one adsorbed iron atom on a dimerized Si(100)-(2×1) surface whose dimer atoms each carry a single chlorine atom was studied in rev-vdW-DF2 (remark: the same calculation in r2SCAN+rVV10 missed its lab check on barriers; the adatom is metastable, as it's lower once it enters or rearranges the surface; it may sink or react before it hops; it lies within the top layers, so is no ordinary adatom), where its lowest-barrier direction's hop activation energy equals 1.014 eV and its hopping diffusion barrier E$_{hop}$ along the next-easiest direction after the easiest equals 1.358 eV.

Within RPBE, W/Ti(0001) (single adatom, 3% biaxial compression) (remark: not checked against measurements; functionals disagree on its spin; the clean slab's structure differs between functionals) is found to have a lowest-barrier direction's hop activation energy of 0.168 eV.

a lone Co adatom on the Mg-alloyed Al(111) surface, with Mg in 25% of top-layer sites was studied in PBEsol (remark: not checked against measurements; the adatom is metastable, as it's lower once it enters or rearranges the surface; functionals disagree on its spin; the added element's arrangement is assumed), where its lowest-barrier direction's hop activation energy equals 0.952 eV and its exchange-mechanism migration barrier of the adatom at the surface equals 0.002 eV.

Within RPBE, a single Pt adatom on Cu(110) under 1.5% of biaxial tension (remark: not checked against measurements) is found to have a lowest-barrier direction's hop activation energy of 0.446 eV, a hopping diffusion barrier E$_{hop}$ along the next-easiest direction after the easiest of 1.683 eV and an exchange-mechanism migration barrier of the adatom at the surface of 0.328 eV.

Within RPBE, a single P adatom on Rh(100) (remark: the same calculation in r2SCAN+rVV10 missed its lab check on barriers) is found to have a lowest-barrier direction's hop activation energy of 1.297 eV.

Within r2SCAN+rVV10, an isolated F adatom on a 1T-HfS$_{2}$ monolayer (remark: this method missed its lab check on barriers; may depend on the cell and k-mesh) is found to have a lowest-barrier direction's hop activation energy of 0.839 eV.

Within r2SCAN+rVV10, a single vanadium atom on the (0001) face of ruthenium (remark: this method missed its lab check on barriers; the program warned about an electronic state) is found to have a lowest-barrier direction's hop activation energy of 0.472 eV.

Within PBEsol, an individual Zn atom on an uncovered AlN(10$\bar{1}$0) substrate (remark: the same calculation in r2SCAN+rVV10 missed its lab check on barriers) is found to have a lowest-barrier direction's hop activation energy of 0.375 eV and a hopping diffusion barrier E$_{hop}$ along the next-easiest direction after the easiest of 0.785 eV.

Within r2SCAN+rVV10, a single Hf adatom on bare CoSi2(111), ending in a Si-Co-Si trilayer (remark: this method missed its lab check on barriers) is found to have a lowest-barrier direction's hop activation energy of 1.757 eV.

Au_1 on monolayer MoTe$_{2}$ was studied in HSE06//r2SCAN+rVV10 (remark: the same calculation in r2SCAN+rVV10 missed its lab check on barriers), where its lowest-barrier direction's hop activation energy equals 0.140 eV.

a single nitrogen atom on the (211) face of tungsten was studied in PBEsol (remark: the same calculation in r2SCAN+rVV10 missed its lab check on barriers), where its lowest-barrier direction's hop activation energy equals 0.829 eV and its hopping diffusion barrier E$_{hop}$ along the next-easiest direction after the easiest equals 1.163 eV.

a single tungsten atom on the (0001) face of magnesium was studied in r2SCAN+rVV10 (remark: this method missed its lab check on barriers; the adatom is metastable, as it's lower once it enters or rearranges the surface), where its lowest-barrier direction's hop activation energy equals 0.055 eV.